Calculations on PdRhNi2AsP (P4mm) with RPA@r²SCAN (remark: doubtful: it includes the strain energy of another functional's geometry) yield a mixing energy relative to Rh2Ni2AsP and Pd2Ni2AsP in the P4mm structure of -1.798 meV atom⁻¹.